We ran HSE06 hybrid DFT on Mg30MnFeO32 [#123] and found that its calculated band gap E_g is 3.78 eV.
When MgSeO4 [#62] is calculated with GW (G0W0@r2SCAN), the calculated band gap E_g is 7.15 eV.
When Sm(HCO2)3 [#160] is calculated with HSE06 hybrid DFT (remark: 4f levels left out), the calculated band gap E_g is 5.97 eV.
When BaCoZnP [#129] is calculated with HSE06 hybrid DFT, the calculated band gap E_g is 0.00 eV.
When C11H9Cl2NO5 [#2] is calculated with HSE06 hybrid DFT, the calculated band gap E_g is 2.35 eV.
When K2In2B2P4O16(OH)2 [#2] is calculated with HSE06 hybrid DFT, the calculated band gap E_g is 6.32 eV.
When SrCaMnTiO6 [#99] is calculated with HSE06 hybrid DFT, the calculated band gap E_g is 1.76 eV.
We ran r2SCAN meta-GGA on YZr [#57] and found that its calculated band gap E_g is 0.00 eV.
We ran r2SCAN meta-GGA on Th2Ge [#140] and found that its calculated band gap E_g is 0.00 eV.
We ran HSE06 hybrid DFT on NaMnS2 [#31] and found that its calculated band gap E_g is 1.24 eV.
When PbU2Se5 [#14] is calculated with HSE06 hybrid DFT, the calculated band gap E_g is 1.60 eV.
We ran HSE06 hybrid DFT on KNaMoO2F4 [P4/nmm] and found that its calculated band gap E_g is 3.35 eV.
When ScCr(BO3)2 [#148] is calculated with HSE06 hybrid DFT, the calculated band gap E_g is 4.59 eV.
We ran GW (G0W0@r2SCAN) on CaHfN2 [#166] and found that its calculated band gap E_g is 1.61 eV.
When TlScTe2 [#166] is calculated with HSE06 hybrid DFT, the calculated band gap E_g is 0.51 eV.
We ran HSE06 hybrid DFT on Na5Cd3F12 [#189] and found that its calculated band gap E_g is 0.00 eV.
We ran HSE06 hybrid DFT on Yb(SeO3)F [#2] and found that its calculated band gap E_g is 4.15 eV.
When YCmZr2O7 [#74] is calculated with HSE06 hybrid DFT, the calculated band gap E_g is 4.08 eV.
When Zr6IrIn2 [P-62m] is calculated with r2SCAN meta-GGA, the calculated band gap E_g is 0.00 eV.
When CsLaTiO4 [#11] is calculated with HSE06 hybrid DFT, the calculated band gap E_g is 5.77 eV.
We ran r2SCAN meta-GGA on Lu2Ni21B6 [#225] and found that its calculated band gap E_g is 0.00 eV.
We ran HSE06 hybrid DFT on KFeTiSe3 [#11] and found that its calculated band gap E_g is 1.05 eV.
When CaGe3Cl8 [#8] is calculated with r2SCAN+rVV10, the calculated band gap E_g is 2.45 eV.
When Sr2AgAu3Ge4 [#115] is calculated with r2SCAN meta-GGA, the calculated band gap E_g is 0.00 eV.